First-principles data

crystal; symmetry; system; method; remark; result; observed
Fe2P-type Pt2Ge; -; -; r2SCAN+rVV10; -; density of states within about 0.4 eV of the Fermi level 0.222 states/eV per atom; -
tetragonal CdSnN2; I-42d, #122; cell parameters taken from CdGeN2; HSE06; -; calculated smallest direct gap 1.020 eV; -
tetragonal CdCuOS; P4/nmm, #129; (100) plane strained biaxially by -1.5%; r2SCAN; -; volume 16 Å³/atom; -
hexagonal Te2Se; P63mc, #186; under uniaxial strain of +3% in the [1-100] direction, other dimensions fixed; rVV10; -; "energy relative to the unstrained cell 5.073 meV/atom; uniaxial stress, positive in tension 1.689 GPa"; -
trigonal ordered PbS0.25Se0.25Te0.5; P3m1, #156; -; r2SCAN+SOC; -; volume 39 Å³/atom; -
tetragonal NbW5Ta2; I4/mmm, #139; cell parameters taken from NbW5Mo2; r2SCAN; -; calculated band gap 0.0 eV; -
tetragonal HfRu2P2; I4/mmm, #139; -; PBEsol; -; volume 14 Å³/atom; -
rock-salt MgSe; Fm-3m; +2.4% uniaxial strain along [001]; DD-r2SCANH; -; calculated smallest direct gap 4.041 eV; unstrained MgSe (zinc blende, F-43m): band gap = 4.05 eV (300 K)
orthorhombic BaSrCdF6; Imm2, #44; -; DD-RSH-CAM; -; calculated smallest direct gap 10.76 eV; -
rhombohedral Rb3TeO3F3; R3, #146; -; HSE06; -; calculated smallest direct gap 4.669 eV; -
orthorhombic Rb2TeS2; Cmc21, #36; (001) plane strained biaxially by +1%; LDA; -; calculated smallest direct gap 1.016 eV; -
rhombohedral ordered Si0.5Ge0.5; R-3m, #166; (11-20) plane strained biaxially by +1%; r2SCAN; -; calculated band gap 0.5 eV; Si0.5Ge0.5 (alloy, amorphous): optical gap = 1.43 eV (film, hydrogenated a-Si,Ge:H, about 50 at.% Ge, magnetron sputtered, Tauc plot)
Si5CGe4; R3m; -; PBEsol; -; lowest optical phonon at the zone centre (negative if imaginary) 60.07 cm⁻¹; -
monoclinic Sr2YSbO6; C2/m, #12; -; evGW0@r2SCAN; -; calculated band gap 6.4 eV; -
LaBrClI; Pm; +1.12% shear strain between [100] and [010]; r2SCAN; without LO-TO splitting; top optical phonon 211 cm-1; -
Cd2HgSTe2; I-4m2; -; PET-OMAD-S+D3(BJ) (machine-learned potential); -; bulk modulus 52 GPa; -
orthorhombic ordered CaInI2.5Cl0.5; Amm2, #38; -; PBEsol; -; bulk modulus 20 GPa; -
orthorhombic Ti5Nb; Cmmm, #65; -; PET-OMat-S (machine-learned potential); without LO-TO splitting; top optical phonon 228 cm-1; -
tetragonal Ba3GaO4F; I4/mcm, #140; -; r2SCAN; doubtful; mean electron mass 0.43 m_e; -
trigonal Ba3HfZrTiO9; P3m1, #156; (0001) plane strained biaxially by +2%; r2SCAN; -; "energy relative to the unstrained cell 11.74 meV/atom; mean in-plane stress, positive in tension 6.546 GPa"; -
La3P2S; Immm; -; r2SCAN; -; density of states within about 0.2 eV of the Fermi level 0.287 states/eV per atom; -
triclinic CsAuSe2O8; P-1, #2; -; r2SCAN; without LO-TO splitting; top optical phonon 968 cm-1; -
La2Rh4CoNiB2; I4/mmm; -; r2SCAN; -; net moment 0.1 μB/atom; -
orthorhombic Sc3As2S; Immm, #71; (100) plane strained biaxially by -1%; PBEsol; without LO-TO splitting; top optical phonon 298 cm-1; -
In2Te; Cmcm; -1% biaxial strain in the (100) plane; r2SCAN; without LO-TO splitting; top optical phonon 110 cm-1; -
monoclinic Bi4SOSe2Cl4; Cm, #8; -; PET-OMat-S+D3(BJ) (machine-learned potential); doubtful: it relaxed to a cell whose proportions differ from the given one's by over 8%; lowest optical phonon at the zone centre (negative if imaginary) 16.35 cm⁻¹; -
rhombohedral ordered Rb2S0.5Se0.5; R-3m, #166; -; PBEsol; -; "shear modulus (Hill average) 7.43 GPa; Young's modulus (Hill average) 19.37 GPa; elastic constant C11 25.80 GPa; elastic constant C12 11.34 GPa; elastic constant C13 12.19 GPa"; -
tetragonal ordered In0.4Ga0.6N; I-4m2, #119; pressure: 2 GPa; PBEsol; without LO-TO splitting; top optical phonon 663 cm-1; -
Cd3HgS2Se2; R3m; +3.38% shear strain between [0001] and [11-20]; PET-OMat-S (machine-learned potential); -; "energy relative to the unstrained cell 1.321 meV/atom; shear stress 0.456 GPa"; -
trigonal ZrNbMo4; P-3m1, #164; -; PET-OMat-S (machine-learned potential); -; "elastic constant C44 79.46 GPa; Poisson's ratio (Hill average) 0.357; longitudinal speed of sound in a polycrystal 5.505 km/s; transverse speed of sound in a polycrystal 2.595 km/s; elastic Debye temperature 338.2 K"; -
RaSnCl6; R-3; -; r2SCAN+SOC; -; volume 27 Å³/atom; -
hexagonal GeC; P-6m2, #187; -; CHGNet 0.3.0 (machine-learned potential); without LO-TO splitting; top optical phonon 863 cm-1; -